{"compound": "Zr6RuBiSe", "space_group": "P-6", "method": "anisotropic Eliashberg theory in r²SCAN", "T_c (anisotropic Eliashberg, r2SCAN) [K]": 2.5}
{"compound": "L12 Al3Li", "method": "anisotropic Eliashberg theory in r²SCAN", "T_c (anisotropic Eliashberg, r2SCAN) [K]": 0.3}
{"compound": "H2IrMg2", "space_group": "Cmmm, #65", "method": "anisotropic Eliashberg theory in r²SCAN", "T_c (anisotropic Eliashberg, r2SCAN) [K]": 0.3}
{"compound": "HLiPd", "space_group": "P4/mmm, #123", "method": "anisotropic Eliashberg theory in r²SCAN", "T_c (anisotropic Eliashberg, r2SCAN) [K]": 12.2}
{"compound": "C4MgTa3", "space_group": "Pm-3m, #221", "method": "anisotropic Eliashberg theory in r²SCAN", "T_c (anisotropic Eliashberg, r2SCAN) [K]": 6.9}
{"compound": "AlB6Mg2", "space_group": "P6/mmm, #191", "method": "anisotropic Eliashberg theory in r²SCAN", "T_c (anisotropic Eliashberg, r2SCAN) [K]": 5.9}
{"compound": "Sr2Rh4IrB4", "space_group": "Fmmm", "method": "anisotropic Eliashberg theory in r²SCAN", "T_c (anisotropic Eliashberg, r2SCAN) [K]": 5.6}
{"compound": "Y5GaAl2Si7", "space_group": "P-6m2", "method": "anisotropic Eliashberg theory in r²SCAN", "T_c (anisotropic Eliashberg, r2SCAN) [K]": 5.4}
{"compound": "CN2Nb2Ti", "space_group": "P-3m1, #164", "method": "anisotropic Eliashberg theory in r²SCAN", "T_c (anisotropic Eliashberg, r2SCAN) [K]": 26.4}
{"compound": "Sr4NiPtCu2", "space_group": "P-6m2", "method": "anisotropic Eliashberg theory in r²SCAN", "T_c (anisotropic Eliashberg, r2SCAN) [K]": 0.0}
{"compound": "BiNi4Pb3Zr4", "space_group": "P-43m, #215", "method": "anisotropic Eliashberg theory in r²SCAN", "T_c (anisotropic Eliashberg, r2SCAN) [K]": 0.0}
{"compound": "AsCaPt3", "space_group": "I4mm, #107", "method": "anisotropic Eliashberg theory in r²SCAN", "T_c (anisotropic Eliashberg, r2SCAN) [K]": 0.8}
{"compound": "PZr", "space_group": "Fm-3m, #225", "method": "anisotropic Eliashberg theory in r²SCAN", "T_c (anisotropic Eliashberg, r2SCAN) [K]": 6.6}
{"compound": "CaN4Ti3", "space_group": "R-3m, #166", "method": "anisotropic Eliashberg theory in r²SCAN", "T_c (anisotropic Eliashberg, r2SCAN) [K]": 6.1}
{"compound": "Li4Si", "space_group": "I4/m, #87", "method": "anisotropic Eliashberg theory in r²SCAN", "T_c (anisotropic Eliashberg, r2SCAN) [K]": 0.0}
{"compound": "HfTc2Zr", "space_group": "Fm-3m, #225", "method": "anisotropic Eliashberg theory in r²SCAN", "T_c (anisotropic Eliashberg, r2SCAN) [K]": 0.3}